{"formula": "low-density amorphous InGaZnO4 (5.53 g/cm³)", "case": "Zn atom (bonded to 4 O; 3.27 Å from the defect) at an O vacancy holding one H (charge -1; as H on metal; the missing O was bonded to 1 In and 2 Zn; nearest metals Zn at 1.2 Å, In at 1.9 Å, Zn at 2.1 Å, Ga at 3.1 Å and Zn at 3.7 Å)", "xc": "r2SCAN", "remark": "not checked against measurements; a learned potential made the glass; metals trap two of the electrons, and in HSE06 such forms are almost never as stable as charge +1; includes a lasting rearrangement of the glass; without the cell's charged background, about 0.2 eV higher per unit of positive charge; with the core hole its sign may differ", "Zn 1s XPS binding energy shift (initial-state approximation) referenced to the mean of all Zn sites in the defect-free film [eV]": -0.38, "initial-state ΔBE(Zn 1s) vs. the same atom without the defect [eV]": 0.00}